Within optB88-vdW//rev-vdW-DF2, CHC* → CH* + C* on Al-terminated Al3Ta(110) (remark: the same calculation in rev-vdW-DF2 missed its lab check; the saddle has no imaginary mode on a rigid slab) is found to have an activation barrier relative to the adsorbed reactant of 1.06 eV.
anatase TiO2 with 2 Er for Ti and 1 O vacancy in 16 formula units (lowest arrangement found, stress-free, space group P1) was studied in r²SCAN+rVV10 (remark: not checked against measurements; the anatase cell is probably only metastable), where its average Er bond length equals 2.183 Å, its minimum first-shell bond length R_min of Er equals 2.086 Å, its ECN of Er equals 5.7, its maximum displacement d_max of Er from its ideal site equals 0.08 Å, its average Ti bond length equals 1.934 Å and its minimum first-shell bond length R_min of Ti equals 1.812 Å.
Pd5 cluster on Co(0001) (unreacted with the surface) was studied in RPBE (remark: the same calculation in r2SCAN+rVV10 missed its lab check; a larger cell may hold a lower, longer shape), where its energy of the heaped or upright form less the flat-lying form equals 0.88 eV.
An In atom (bonded to 6 O at 2.05 to 2.41 Å) in non-crystalline In-Ga oxide of metal composition In:Ga = 1:2 (defect-free, quenched sample 1) was studied in r2SCAN meta-GGA (remark: such values missed their lab check, which had only other elements; a learned potential made the glass), where its C_Q (e²qQ/h) of ¹¹⁵In equals -328 MHz and its asymmetry parameter of the nuclear quadrupole interaction equals 0.25.
Within r2SCAN meta-GGA, Re_Mg in MgO is found to have a r_min(Re–O), charge state q = +3 of 1.97 Å, an off-center distance of the Re dopant, charge state +3 of 0.01 Å, a r_min(Re–O), charge state q = +2 of 2.06 Å, an off-center distance of the Re dopant, charge state +2 of 0.00 Å, a r_min(Re–O), charge state q = +1 of 2.09 Å and an off-center distance of the Re dopant, charge state +1 of 0.01 Å.
the cleavage of the B–O bond of [B(OH)3-OSiH3]⁻ (a cluster model for borosilicate glass) by HF2⁻ in water (3 further explicit waters, etchant at 1 mol/L, dissociative path) was studied in PBE0-D3(BJ)/SMD//B3LYP-D4 (remark: this method missed its lab check; the change with temperature is unreliable; continuum solvation is poor at so high a charge), where its base-10 logarithm of the per-bond Eyring rate in s⁻¹ at 80 °C and an etchant concentration of 1 mol L⁻¹ equals 5.2.
As on C's site in B4C (space group Cm) (on the 2a site with 6 B neighbours at a mean 1.74 Å, in the growth that favours it most, with chemical potentials relative to the elements of -0.51 eV for As and 0 eV for C) was studied in r²SCAN with HSE06 band edges (remark: not converged with the cell's size; not checked against measurements), where its defect formation energy at the valence band maximum (q = +1) equals 1.64 eV, its defect formation energy at the valence band maximum (q = 0) equals 4.91 eV, its defect formation energy at the valence band maximum (q = -1) equals 7.98 eV and its formation energy (EF = Eg/2) equals 3.54 eV.
PbHf2C MAX phase (r2SCAN structure) was studied in HSE06 + Boltzmann transport with a constant mean free path (remark: the same calculation in r2SCAN missed its lab check; so anisotropic that a polycrystal's value can lie far from the mean), where its effective carrier density derived from the magnitude of the averaged Hall coefficient at 295 K equals 3.75 ×10²² cm⁻³ and its Hall mobility per nanometre of carrier mean free path (T = 295 K) equals 1.25 cm2/V·s.